PBEsol on HSE06 geometries run on m-hafnium oxide, pair made of La at the Hf position and C at the O position (La(Hf)–C(O)), charge +2, spin 1/2, on the O site with 3 Hf at a mean 2.08 Å, about C1 symmetry, nucleus: Hf with 7 O at 2.02 to 2.27 Å, 3.21 Å from the atom with the most spin finished: Voronoi atomic spin population ρ = 0.017 electrons